According to HSE06, Na₂CoF₂Cl₂ (space group C2/m, monoclinic) (spiral order, spins rotating in 90° steps) (remark: doubtful) has an E − E(parallel-spin start) of -0.308 meV per Co atom.